DFT results

With r²SCAN+D3(BJ), we obtain for Rb2NbVO2I8 [P-1, triclinic] a computed band gap of 0.00 eV.
With HSE12s, we obtain for the (001) surface of scheelite-type LiScF4 (film thickness 10.0 Å) a computed band gap of 9.18 eV.
Calculations on Nb2VW [Fm-3m, cubic] with HSE06 yield a computed band gap of 0.00 eV.
Calculations on the (110) surface of NiO2F [C2221, orthorhombic] (film thickness 4.0 Å) with HSE06 (remark: doubtful) yield a computed band gap of 1.32 eV.
With HSE06, we obtain for Fe16InGa [C2/m, monoclinic] a computed band gap of 0.00 eV.
Calculations on a film with its surfaces parallel to the (10-10) planes of Li3LaAs2 (thickness ~11 Å, Na replacing the outermost Li atoms) with MS-PBEl yield a computed band gap of 0.33 eV.
With HSE06, we obtain for MgYGe [I4/mmm] a computed band gap of 0.00 eV.
Calculations on a film with its surfaces parallel to the (100) planes of Ti3GaAl2 (approximately 8 Å in thickness, {112}-oriented with respect to the parent tetragonal axes) with PBEsol yield a computed band gap of 0.00 eV.
With HSE12s, we obtain for the (100) surface of SrNiGa3 [I4mm, tetragonal] (film thickness 8.5 Å) a computed band gap of 0.00 eV.
Calculations on the (010) surface of Mn5FeCo6 [Cmmm] (17.9 Å film) with HSE06 yield a computed band gap of 0.00 eV.
With HSE06, we obtain for the (010) surface of HfFeB4 [Cmmm, orthorhombic] (film thickness 9.0 Å) a computed band gap of 0.00 eV.
With vdW-DF2, we obtain for CaSnSeS [I-4m2, tetragonal] a computed band gap of 0.30 eV.
Calculations on a freestanding sheet of PoBiBr [P3m1, trigonal] (layer count 2) with HSE06+D3(BJ) yield a computed band gap of 0.86 eV.
Calculations on the (100) surface of BaCu2P2 [P4/nmm] (8.5 Å film) with HSE06 yield a computed band gap of 0.00 eV.
With BEEF-vdW, we obtain for Ca2Ti2S5O [Fmm2, orthorhombic] a computed band gap of 0.28 eV.
With HISS, we obtain for La6RhCo2 [P-31m, trigonal] a computed band gap of 0.00 eV.
With r²SCAN+D3(BJ), we obtain for a freestanding sheet of ZrTi2Se6 [C2/m, monoclinic] (layer count 2) a computed band gap of 0.00 eV.
With HSE06, we obtain for the (100) surface of NaCoF3 [Pnma] (11.2 Å film) (remark: not the ground state) a computed band gap of 4.74 eV.
With HSE06, we obtain for CaSnF6 [Fm-3m, cubic] a computed band gap of 8.03 eV.
Calculations on Zr2AuAg [P4mm, tetragonal] with PBEsol yield a computed band gap of 0.00 eV.
With HISS, we obtain for MgC2 [P42/mnm, tetragonal] a computed band gap of 4.32 eV.
Calculations on the (110) surface of Cu2SnS3 [Cmc21, orthorhombic] (film thickness 11.4 Å) with HSEsol yield a computed band gap of 1.18 eV.
With LDA, we obtain for the (100) surface of PtAu [Cmmm, orthorhombic] (film thickness 6.9 Å) a computed band gap of 0.00 eV. In experiments on bulk Au0.5Pt0.5 (alloy), the band gap is 0 eV (metallic, no gap).
Calculations on the (100) surface of Y3IrO [Cmcm] (3.7 Å film) with HSE06 yield a computed band gap of 0.00 eV.